{"compound": "reaction Ru(CH3NC(CH3)NCH2)(Me-amd)* → Ru(Me-amd)* + CH3NC(CH3)NCH2* on Al-terminated RuAl(100)", "system": "Me-amd: N,N'-dimethylacetamidinate", "method": "rev-vdW-DF2", "remark": "the barrier may be far too high, as the path may not begin at the reactant's lowest pose", "TS Ru···N distance (bond cleavage) [Å]": 3.14, "ν‡ (magnitude of the imaginary frequency, fixed slab) [cm⁻¹]": 48, "Bader charge on the adsorbate in the transition state (net) [e]": -3.35, "E_ZPE(TS) − E_ZPE(IS) [eV]": -0.04}
{"compound": "the reaction Ru(Me-amd)(CO)* → Ru(CO)* + Me-amd* on Ru(0001) precovered with 9.8 O per nm²", "system": "1.02 nm² cell, Me-amd: N,N'-dimethylacetamidinate", "method": "rev-vdW-DF2", "remark": "DFT didn't follow the whole path", "TS Ru···N distance (bond cleavage) [Å]": 2.90, "ν‡ (magnitude of the imaginary frequency, fixed slab) [cm⁻¹]": 84, "Bader charge on the adsorbate in the transition state (net) [e]": 0.20, "E_ZPE(TS) − E_ZPE(IS) [eV]": 0.01}
{"compound": "the reaction Ru(Me-amd)2* → Ru(Me-amd)* + Me-amd* on Ru/Si-terminated CsCl-type RuSi(110)", "system": "Me-amd: N,N'-dimethylacetamidinate", "method": "rev-vdW-DF2", "remark": "the barrier may be far too high, as the path may not begin at the reactant's lowest pose", "TS Ru···N distance (bond cleavage) [Å]": 2.91, "ν‡ (magnitude of the imaginary frequency, fixed slab) [cm⁻¹]": 92, "Bader charge on the adsorbate in the transition state (net) [e]": -0.71, "E_ZPE(TS) − E_ZPE(IS) [eV]": -0.05}